First-principles data

Formula, Space group, System, Theory, Result
In3GaP4, No. 25, on the lattice of In3GaAs4, DFT-PBEsol, shear modulus (VRH average) 32.57 GPa; Young's modulus (Voigt–Reuss–Hill average) 76.38 GPa; Voigt-Reuss-Hill Poisson ratio ν_VRH 0.173; longitudinal sound velocity vl (polycrystalline) 4.444 km s⁻¹; polycrystalline transverse sound velocity 2.796 km s⁻¹; θD from the mean sound velocity 306.2 K
cubic perovskite CsCaCl3, Pm-3m, -, DFT-PBE, shear modulus (VRH average) 13.45 GPa; Young's modulus (Voigt–Reuss–Hill average) 34.02 GPa; C11 51.04 GPa; C12 10.60 GPa; C44 10.18 GPa